Calculated properties

Q: What does the study of doping limits (r2SCAN+rVV10, against HSE06's band edges) give for rock-salt MgS in Fm-3m?
A: The p-type Fermi level limit above Ev is -0.12 eV and the CBM energy minus n-type Fermi-level pinning energy is 0.05 eV.

Task: estimate the the study of doping limits (r2SCAN+rVV10, against HSE06's band edges) result for defect chalcopyrite HgIn2Te4.
Answer: p-type Fermi level limit above Ev 0.36 eV and CBM energy minus n-type Fermi-level pinning energy 0.02 eV

Task: estimate the the study of doping limits (r2SCAN+rVV10, against HSE06's band edges) result for KBe4P3 in P4/mmm.
Answer: p-type Fermi level limit above Ev -0.62 eV and CBM energy minus n-type Fermi-level pinning energy -0.21 eV

Q: What does the study of doping limits (r2SCAN+rVV10, against HSE06's band edges) give for Ga3AlSb4 in P-43m?
A: The p-type Fermi level limit above Ev is -0.74 eV and the CBM energy minus n-type Fermi-level pinning energy is -0.11 eV.